| compound | space group | case | method | result |
|---|---|---|---|---|
| Ca₂N₂F | C2/c | (001) biaxial strain, ε = +1% | HSE06 | mean density of states in a window of roughly ±0.2 eV centred on E_F 0.148 states/eV per atom; E(ε) − E(0) 1.081 meV/atom; mean in-plane normal stress in the tension-positive convention 1.148 GPa |
| VTi2Se4Te2 | C2/m | - | TPSS | mean density of states in a window of roughly ±0.2 eV centred on E_F 0.504 states/eV per atom; near-E_F spin polarization 60.82 %; largest local magnetic moment (spin contribution) 1.371 μB |